First-principles data

orthorhombic Si2N2O (Cmc21), boron replacing silicon, lowest formation energy configuration for each q; hybrid DFT (HSE06) (remark: the supercell may bias an open shell's anisotropy; not checked against measurements); lowest principal value of the elastic dipole (positive if it expands the crystal) (charge 0): -10.1 eV; middle principal value of the elastic dipole (positive if it expands the crystal) (charge 0): -7.6 eV; highest principal value of the elastic dipole (positive if it expands the crystal) (charge 0): -7.2 eV